Simulation summary

Within PBEsol+DMFT, Co₃Pt₅ in P4/mmm is found to have a largest screened d-shell local moment in the paramagnetic phase of 1.319 μ_B, a largest instantaneous d-electron local moment of 1.808 μ_B and a ratio of the quasiparticle effective mass to the band mass of 2.571. beta-Cu₃V₂O₈ was studied in PBEsol+DMFT (remark: not the ground state), where its largest screened d-shell local moment in the paramagnetic phase equals 0.878 μ_B and its largest instantaneous d-electron local moment equals 0.964 μ_B. La₄MnOSe₆ in P6₃mc was studied in PBEsol+DMFT, where its largest screened d-shell local moment in the paramagnetic phase equals 4.771 μ_B and its largest instantaneous d-electron local moment equals 4.796 μ_B. A neutral W-on-Co antisite (next to 4 Al, 4 Co and 4 W) in TiWCo3Al3 in P-4m2 (32-atom cell) was studied in PBEsol+DMFT, where its largest screened d-shell local moment in the paramagnetic phase equals 0.698 μ_B and its largest instantaneous d-electron local moment equals 1.657 μ_B. Within PBEsol+DMFT, Co₅Pt₂ in C2/m is found to have a largest screened d-shell local moment in the paramagnetic phase of 1.101 μ_B, a largest instantaneous d-electron local moment of 1.739 μ_B and a ratio of the quasiparticle effective mass to the band mass of 2.761. Ta₅Nb₂C₇ in R-3m was studied in PBEsol+DMFT, where its largest screened d-shell local moment in the paramagnetic phase equals 0.000 μ_B and its largest instantaneous d-electron local moment equals 1.656 μ_B. the (11-20) MnFe surface in R-3m (t_film = 6.1 Å) was studied in PBEsol+DMFT, where its largest screened d-shell local moment in the paramagnetic phase equals 3.106 μ_B and its largest instantaneous d-electron local moment equals 3.399 μ_B. Within PBEsol+DMFT, the neutral tantalum vacancy (VTa) (next to 4 Al, 4 Ru and 4 Ta) in Ta₃Ru₂Al in P4/mmm (supercell of 24 atoms) is found to have a largest screened d-shell local moment in the paramagnetic phase of 0.083 μ_B and a largest instantaneous d-electron local moment of 1.506 μ_B. Within PBEsol+DMFT, an arsenic substitutional on iron (AsFe) (next to 8 Fe) in D03-ordered Fe₃Al (substitution level 1/24) is found to have a largest screened d-shell local moment in the paramagnetic phase of 2.230 μ_B and a largest instantaneous d-electron local moment of 2.548 μ_B. An yttrium substitutional on gold (Y_Au) in A15 V₃Au (substitution level 1/8) was studied in PBEsol+DMFT, where its largest screened d-shell local moment in the paramagnetic phase equals 0.501 μ_B and its largest instantaneous d-electron local moment equals 2.015 μ_B. The (001) surface of WCo8 in I4/mmm (3.5 Å film) was studied in PBEsol+DMFT, where its largest screened d-shell local moment in the paramagnetic phase equals 0.932 μ_B, its largest instantaneous d-electron local moment equals 1.629 μ_B and its ratio of the quasiparticle effective mass to the band mass equals 2.821. Within PBEsol+DMFT, BaYMnS₄ in P2₁/m is found to have a largest screened d-shell local moment in the paramagnetic phase of 3.616 μ_B and a largest instantaneous d-electron local moment of 3.778 μ_B.